r2SCAN+rVV10 gives the etch step (*O)2SiF2 + NF3(g) → (*O)SiF3 + *ONF2 (NF3 breaking the Si-O back bond) on a-SiO2 with F at an areal density of 4.1 × 10¹⁴ cm⁻² (Si site, starting coordination 2 F (1.56, 1.58 Å) + 2 O (1.60, 1.61 Å), rupture of the 1.61 Å bond, lateral cell area 1.45 nm²) (remark: one edge is a state of the slab's back; one patch of a glass that a learned potential made; one site of one small amorphous model; the surface is metastable, as it has a lower form) a slab valence band maximum (VBM) including surface states, relative to vacuum, before reaction of -8.84 eV and an E_LUMO − E_vac of the slab before reaction of -2.35 eV.